Simulation summary

Task: estimate the RPBE//r²SCAN+rVV10 result for the etch reaction InF3(s) + 3 CH3SH(g) → In(SCH3)3(g) + 3 HF(g) of InF3 bulk phase (space group R-3c) (remark: only r2SCAN+rVV10 has a lab check's verdict).
Answer: ΔE_rxn per atom removed (overall reaction) 1.17 eV

Q: What does HSE06 on r²SCAN geometries give for an O atom (bonded to 1 In and 4 Zn; 4.00 Å from the defect) at interstitial H (charge -1; as H on metal; nearest metals In at 1.8 Å, Zn at 1.8 Å, Zn at 2.8 Å, Zn at 2.9 Å and Zn at 3.0 Å) in amorphous In-Zn oxide (In:Zn = 1:5) (remark: such values missed their lab check; a learned potential made the glass; usually not the lowest form at this charge; the sign means little, as η is near 1)?
A: The ¹⁷O NMR quadrupolar coupling parameter C_Q is 1.52 MHz.

Q: What does r²SCAN+rVV10 give for a shorted capacitor of wurtzite Al0.67Sc0.33N (0001) on Al(111) and under Ru(0001) (8 cation planes thick, ordered alloy with zigzag chains of the rarer cation, fcc Al and hcp Ru strained to fit the film, abrupt single-domain model, polarized away from the top interface, at the interface that the polarization points away from) (remark: not checked against measurements)?
A: The number of contacts per unit area between film N and electrode Ru atoms is 16.9 per nm², the shortest contact distance between film N and electrode Ru atoms is 2.07 angstrom, the mean interfacial bond length between film N and electrode Ru is 2.30 angstrom, the number of contacts per unit area between film Sc and electrode Ru atoms is 13.3 per nm², the shortest contact distance between film Sc and electrode Ru atoms is 2.68 angstrom and the mean interfacial bond length between film Sc and electrode Ru is 3.12 angstrom.

Q: What does PBE0-D3(BJ)/SMD//B3LYP-D4 give for the aqueous cleavage of the Si-O bond of Si(OSiH3)(OH)2-OH (a cluster model of SiO2) by two HF (3 further explicit waters, etchant at 1 mol/L, its parts already together, an alternative to the lowest path found, associative path) (remark: this method missed its lab check)?
A: The effective activation Gibbs energy at 25 °C (maximum rise above the lowest preceding minimum, reactants included) is 67.2 kJ/mol.

Task: estimate the HSE06 result for a Si dangling bond (backed by three Si, a centre of the Pb family) with added Cl near the interface of SiO2 on (110) silicon (0.8 Å into the Si from interface 2) (remark: one site in one model; shallow levels aren't counted; a lower structure may be missing).
Answer: stable charge q for EV ≤ EF ≤ EC of Si 0.00 e

Task: estimate the r2SCAN result for Mg at the coincidence interface between Ir(111) and bcc Ta(110) (one solute atom per 0.77 nm², matched at 6:5 surface cells, rotated by 19.5°, Ta strained by 0.8% and -1.3%) (remark: not checked against measurements; an idealized interface, with no sites tried inside the Ta).
Answer: solute binding energy at the most stable site relative to a substitutional site in bulk Ir, negative if bound -0.11 eV

Q: What does r2SCAN give for a Zn atom (bonded to 4 O; to 5 O without the defect; 2.35 Å from the defect) at an O vacancy holding two H (charge 0; as two H on metals; the missing O was bonded to 1 In and 2 Zn; nearest metals Zn at 2.0 Å, In at 2.1 Å, Zn at 2.3 Å, In at 3.4 Å and In at 3.4 Å) in amorphous In-Zn-O with In:Zn = 2:1 (remark: such values missed their lab check; a learned potential made the glass)?
A: The ⁶⁷Zn quadrupolar coupling constant C_Q is 35.9 MHz and the quadrupole asymmetry parameter η is 0.58.

Q: What does rev-vdW-DF2 give for the band of the bend of OH bonded to two Hf (mixed with the Hf-O stretch of OH bonded to two Hf; the 4th highest in wavenumber of 4 such; one mode per cell) at the reacting site after the step (O)2HfCl2* + H2O → (O)2HfCl(OH)* + HCl (earlier: HfCl4 binds at O-H and loses Cl as HCl, then the grafted group loses Cl as HCl to another O-H) on hydroxylated m-HfO2(-111) with 2.3 terminal and 2.3 bridging OH groups per nm² (1.3 nm² cell) (remark: not checked against measurements; the product may have lower forms; less sure, as it couples to atoms that were held)?
A: The IR intensity per cell with the field normal to the surface is 20 km/mol.

Q: What does HSE06 ΔSCF give for an N atom (bonded to 3 Si at 1.70 to 1.71 Å; 3.3 Å from the defect's centre; 5.6 Å into the amorphous Si3N4 from the other interface) at a Si dangling bond (backed by three N) (charge -1; 6.9 Å into the amorphous Si3N4 from the interface) in a stack of SiO2/Si3N4 interface (remark: atoms' shifts narrowly missed their lab check; one small model of the interface)?
A: The N 1s XPS peak shift toward higher binding energy from the average position inside the amorphous Si3N4 before the defect is introduced is -0.77 eV.

Task: estimate the LC-ωPBE-D3(BJ)/SMD//B3LYP-D4 result for Hf(OH)F2–OHf(OH)3 + H2O (aqueous Hf–O cleavage, HfO2 cluster model) (3 further explicit waters, in pure water, hydrolysis) (remark: this method missed its lab check; the change with temperature is unreliable; the metal has fewer neighbors than in many solids, so may react far more easily than its film; the metal may hold too few waters; ωB97M-V's barriers on metals are below measured ones; forms with a further bridge, which can be much lower, were left out).
Answer: log₁₀(k_TST/s⁻¹) per bond (pure H₂O, 80 °C) 3.5 and log₁₀(k_TST/s⁻¹) per bond (pure H₂O, 160 °C) 5.2

Q: What does HSE06 on r²SCAN geometries give for an O atom (bonded to 1 In and 3 Ga; 3.75 Å from the defect) at an O vacancy holding one H (charge +1; as H on metal; the missing O was bonded to 1 In and 2 Ga; nearest metals Ga at 2.0 Å, In at 2.1 Å, Ga at 3.0 Å, Ga at 3.1 Å and Ga at 3.6 Å) in amorphous In-Ga-O with In:Ga = 1:5 (remark: such values missed their lab check; a learned potential made the glass)?
A: The ¹⁷O NMR quadrupolar coupling parameter C_Q is -2.51 MHz.

Task: estimate the optB88-vdW//rev-vdW-DF2 result for SiHCl3* on Ni/Si-terminated NiSi(111) with 1.9 EtCp/nm² (1.54 nm² cell) (remark: the same calculation in rev-vdW-DF2 missed its lab check on clean surfaces; the clean surface's cell may differ in width).
Answer: coverage-induced change in adsorption energy from the clean surface (positive if weaker) -0.19 eV

Q: What does HSE06 (relaxed in HSE06) give for a single N-for-O substitution in an amorphous oxide with cation composition In:Ga:Zn = 4:1:1 (at an O site originally bonded to In at 2.04 Å, In at 2.09 Å, In at 2.12 Å, Fermi level at the conduction band minimum, against ½N2 and ½O2) (remark: a learned potential made the glass; not checked against measurements, and a related check on crystals missed; one site in one model)?
A: The formation energy of the defect in the +1 charge state is 4.86 eV.

Task: estimate the HSE06 result for yttrium replacing zirconium in zircon-type ZrSiO4 (charge +1, spin 1, about C1 symmetry, nucleus: O with 1 Si at 1.67 Å, 1 Zr at 2.20 Å and 1 Y at 2.61 Å, with the most spin).
Answer: isotropic ¹⁷O hyperfine constant A_iso -26.1 MHz, anisotropic ¹⁷O hyperfine coupling constant b (A∥ = a + 2b) -45.7 MHz, ¹⁷O NQCC -9.84 MHz, η 0.74, Voronoi atomic spin population ρ 0.580 electrons and s-orbital spin population in the atom's PAW sphere 0.011 electrons

Task: estimate the PBEsol result for diffusion of Zn along the (10-12)[1-210] symmetric tilt GB in hcp Ru (remark: the same calculation in r2SCAN missed its lab check).
Answer: ΔE for moving the solute from its most stable bulk Ru site to the segregation site (negative = downhill) -0.59 eV

Q: What does RPBE//rev-vdW-DF2 give for the reaction MoI4* → MoI3* + I* on Mo(110) precovered with 10.7 Si per nm² (1.12 nm² cell)?
A: The ETS relative to the gas-phase reactant is -1.24 eV.

Task: estimate the r2SCAN result for an O atom (bonded to 2 Ga and 2 Zn; 3.12 Å from the defect) (the higher in shift of 2 such) at an O vacancy holding two H (charge 0; as two H on metals; the missing O was bonded to 2 Ga and 1 Zn; nearest metals Ga at 1.8 Å, Ga at 1.9 Å, Zn at 2.4 Å, Zn at 2.6 Å and Ga at 3.4 Å) in amorphous Ga-Zn-O with Ga:Zn = 1:1 (remark: not checked against measurements; a learned potential made the glass; includes a lasting rearrangement of the glass; with the core hole its sign may differ).
Answer: initial-state O 1s core-level binding energy shift relative to the O average in the defect-free film 0.58 eV and O 1s BE shift (initial state only, same atom, defective minus pristine) -0.02 eV

Q: What does r2SCAN give for migration of the Mg_B–V_B pair in cubic boron nitride (path: the lowest for long-range travel, charge -4) (remark: the pair may not be bound; not checked against measurements)?
A: The ΔP_min, lowest principal value of the transition-state elastic dipole tensor less the orientational average of the ground-state one (P > 0 for expansion) is -10.1 eV, the second-largest eigenvalue of the migration dipole tensor P_sad − ⟨Pgs⟩, ground state averaged over its orientations, positive sign for dilation is -2.7 eV and the max. principal value of the migration dipole tensor, transition state minus orientational average of the ground state (> 0 for expansion) is 17.8 eV.

Task: estimate the HSE06 result for a complex of nitrogen replacing oxygen and yttrium replacing aluminum in α-aluminum(III) oxide (charge 0, spin 1/2, about C1 symmetry, nucleus: O with 4 Al at 1.86 to 1.98 Å, 2.63 Å from the atom with the most spin).
Answer: ¹⁷O HFC principal value Aii (lowest in magnitude) -7.59 MHz, ¹⁷O A-tensor eigenvalue of intermediate magnitude -7.62 MHz, ¹⁷O HFC principal value Aii (greatest in magnitude) -24.0 MHz and core spin-polarisation contribution to A_iso(¹⁷O) 4.10 MHz

Task: estimate the PBEsol result for the band of the Si-O stretch of O bonded to Hf and Si (mixed with the O-C stretch of CH2 bonded to C and O; one mode per cell) at the reacting site after the step O-H* + Hf(OEt)4 → O-Hf(OEt)3* + EtOH on α-cristobalite SiO2(101) with 4.9 single silanols per nm² (1.6 nm² cell) (remark: not checked against measurements; the product may have lower forms).
Answer: IR intensity per cell with the field normal to the surface 410 km/mol

Task: estimate the r2SCAN result for vacancy-mediated migration of iridium in WC (tungsten monocarbide) (space group P-6m2) (on W's site, paired with a vacancy of W) (remark: not checked against measurements).
Answer: solute–vacancy binding energy (positive = attractive) 0.66 eV

Task: estimate the CCSD(T)//ωB97X-D3(BJ) result for the homogeneous gas-phase protolytic reaction between SiH(CH3)3 and H2 producing SiH2(CH3)2 and CH4.
Answer: 298 K reaction enthalpy -13.1 kJ/mol

Q: What does HSE06 give for a complex of magnesium replacing zirconium and an interstitial hydrogen atom in monoclinic zirconium(IV) oxide (charge 0, spin 1/2, about C1 symmetry, nucleus: O with 1 H at 1.74 Å, 2 Zr at 2.07 to 2.12 Å and 1 Mg at 2.11 Å, 2.7 Å from the atom with the most spin) (remark: this charge is never the stable one)?
A: The local p-channel spin population (PAW-sphere projection) is 0.030 electrons.

Task: estimate the HSE06 result for a complex of magnesium replacing aluminum and zirconium replacing aluminum in AlN (aluminium nitride) (charge -1, spin 1/2, about Cs symmetry, nucleus: Al with 4 N at 1.86 to 1.91 Å, 3.3 Å from the atom with the most spin, mean of 2 alike) (remark: the isotropic part lacks core polarization).
Answer: ²⁷Al Fermi contact coupling A_iso 11.3 MHz and ²⁷Al anisotropic hyperfine constant b (A∥ = a + 2b) 1.21 MHz